1. gas-phase reaction FeF → Fe + F: PBE0-D3(BJ) (remark: a ground state's spin is unsure) d(Fe-F) to the leaving ligand in the reactant 1.777 Å, overall Wiberg-Mayer bond order between the leaving ligand and the rest of the complex 0.50, relaxed force constant of the cleaved bond, before cleavage 362 N/m, q$_{Bader}$(leaving ligand) in the reactant -0.74 e, D$_e$ (frozen fragment geometries) 466 kJ mol⁻¹